Calculated properties

With PET-OMat-S (machine-learned potential), we obtain for AlZnTi<sub>2</sub> (space group #123) (remark: without LO-TO splitting) a maximum zone-center phonon frequency (no LO-TO splitting) of 297 1/cm. Calculations on Pb<sub>5</sub>S<sub>2</sub>SeTe<sub>2</sub> (space group #44) with SevenNet-0 (machine-learned potential) (remark: without LO-TO splitting) yield a maximum zone-center phonon frequency (no LO-TO splitting) of 179 1/cm. Calculations on Ru<sub>2</sub>MoSi (space group #123) with PBEsol (remark: without LO-TO splitting) yield a maximum zone-center phonon frequency (no LO-TO splitting) of 356 1/cm. With PBEsol, we obtain for InPt<sub>8</sub> (space group #139) (remark: without LO-TO splitting) a maximum zone-center phonon frequency (no LO-TO splitting) of 185 1/cm. With PBEsol, we obtain for Co4Ni5 (space group I4/mmm) (remark: without LO-TO splitting) a maximum zone-center phonon frequency (no LO-TO splitting) of 288 1/cm. With PBEsol, we obtain for Al<sub>5</sub>Ni<sub>2</sub>CoRu<sub>2</sub> (space group #123) (remark: without LO-TO splitting) a maximum zone-center phonon frequency (no LO-TO splitting) of 402 1/cm. With PBEsol, we obtain for Pb<sub>2</sub>SeO<sub>4</sub>F<sub>2</sub> (space group #15) (remark: without LO-TO splitting) a maximum zone-center phonon frequency (no LO-TO splitting) of 835 1/cm. Calculations on CuHf<sub>3</sub> (space group #123) with PBEsol (remark: without LO-TO splitting) yield a maximum zone-center phonon frequency (no LO-TO splitting) of 161 1/cm. Calculations on PdPt<sub>4</sub>Co (space group #123) with EAM (force field) (remark: without LO-TO splitting) yield a maximum zone-center phonon frequency (no LO-TO splitting) of 235 1/cm. Calculations on V<sub>2</sub>CS (space group #166) with r2SCAN (remark: without LO-TO splitting) yield a maximum zone-center phonon frequency (no LO-TO splitting) of 684 1/cm. Calculations on Zn<sub>2</sub>Cd<sub>2</sub>MgS<sub>5</sub> (space group #44) with PET-OMAD-S (machine-learned potential) (remark: without LO-TO splitting) yield a maximum zone-center phonon frequency (no LO-TO splitting) of 387 1/cm. With PBEsol, we obtain for CaZn3Al (space group I4mm) (remark: without LO-TO splitting) a maximum zone-center phonon frequency (no LO-TO splitting) of 307 1/cm. With PET-MAD-S 1.6 (machine-learned potential), we obtain for AuIrTi<sub>4</sub> (space group #123) (remark: without LO-TO splitting) a maximum zone-center phonon frequency (no LO-TO splitting) of 329 1/cm. With EAM (force field), we obtain for MoW<sub>2</sub>Ta<sub>3</sub> (space group #156) (remark: without LO-TO splitting) a maximum zone-center phonon frequency (no LO-TO splitting) of 212 1/cm. Calculations on Cu<sub>3</sub>Ca<sub>2</sub>Ge (space group #194) with PET-MAD-S 1.6 (machine-learned potential) (remark: without LO-TO splitting) yield a maximum zone-center phonon frequency (no LO-TO splitting) of 227 1/cm. With MACE-MPA-0 (machine-learned potential), we obtain for PtRbCsC<sub>2</sub> (space group #156) (remark: without LO-TO splitting) a maximum zone-center phonon frequency (no LO-TO splitting) of 1766 1/cm. With PET-OMat-S (machine-learned potential), we obtain for GaPtCoTi (space group #119) (remark: without LO-TO splitting) a maximum zone-center phonon frequency (no LO-TO splitting) of 263 1/cm. With PBEsol, we obtain for CoSc<sub>4</sub>Sb (space group #15) (remark: without LO-TO splitting) a maximum zone-center phonon frequency (no LO-TO splitting) of 264 1/cm. With MACE-MPA-0 (machine-learned potential), we obtain for Y3Ni2CuAl3 (space group P-62m) (remark: without LO-TO splitting) a maximum zone-center phonon frequency (no LO-TO splitting) of 260 1/cm. With PBEsol, we obtain for Zr3PtN (space group Cmcm) (remark: without LO-TO splitting) a maximum zone-center phonon frequency (no LO-TO splitting) of 494 1/cm. With PBEsol, we obtain for Pb<sub>7</sub>S<sub>2</sub>Se<sub>2</sub>Te<sub>3</sub> (space group #2) (remark: doubtful: it relaxed to a cell whose proportions differ from the given one's by over 8%; without LO-TO splitting) a maximum zone-center phonon frequency (no LO-TO splitting) of 182 1/cm. Calculations on Pt<sub>4</sub>BaSi<sub>4</sub> (space group #87) with PBEsol (remark: without LO-TO splitting) yield a maximum zone-center phonon frequency (no LO-TO splitting) of 425 1/cm. Calculations on Ni<sub>2</sub>Pt<sub>2</sub>Co (space group #160) with PBEsol (remark: without LO-TO splitting) yield a maximum zone-center phonon frequency (no LO-TO splitting) of 287 1/cm. Calculations on chromium diarsenide (space group #36) with PBEsol (remark: without LO-TO splitting) yield a maximum zone-center phonon frequency (no LO-TO splitting) of 299 1/cm. Calculations on PtLa<sub>3</sub>Te<sub>2</sub> (space group #139) with PET-OMat-S (machine-learned potential) (remark: without LO-TO splitting) yield a maximum zone-center phonon frequency (no LO-TO splitting) of 143 1/cm. With rVV10, we obtain for Ga<sub>3</sub>In<sub>3</sub>STe<sub>5</sub> (space group #8) (remark: without LO-TO splitting) a maximum zone-center phonon frequency (no LO-TO splitting) of 299 1/cm. With SevenNet-0 (machine-learned potential), we obtain for AgMgF<sub>4</sub> (space group #14) (remark: without LO-TO splitting) a maximum zone-center phonon frequency (no LO-TO splitting) of 432 1/cm. Calculations on AgNa<sub>4</sub>Cl<sub>5</sub> (space group #166) with PBEsol (remark: without LO-TO splitting) yield a maximum zone-center phonon frequency (no LO-TO splitting) of 247 1/cm. With PBEsol, we obtain for Sn<sub>2</sub>In<sub>5</sub> (space group #12) (remark: without LO-TO splitting) a maximum zone-center phonon frequency (no LO-TO splitting) of 103 1/cm. With PBEsol, we obtain for AgCo<sub>2</sub>Ru (space group #156) (remark: without LO-TO splitting) a maximum zone-center phonon frequency (no LO-TO splitting) of 313 1/cm. Calculations on Sn<sub>3</sub>Pd<sub>2</sub>RhYLa<sub>2</sub> (space group #38) with PBEsol (remark: without LO-TO splitting) yield a maximum zone-center phonon frequency (no LO-TO splitting) of 196 1/cm. Calculations on Mo<sub>6</sub>Ta<sub>5</sub>Zr (space group #71) with PBEsol (remark: without LO-TO splitting) yield a maximum zone-center phonon frequency (no LO-TO splitting) of 244 1/cm.